1. MoCl5/MgO(100) adsorption system with a bare substrate, molecularly adsorbed at 0.71 per nm²: rev-vdW-DF2//r²SCAN+rVV10 (remark: not checked against measurements; a bond of the surface opens) adsorption energy, negative when adsorption is favourable -2.44 eV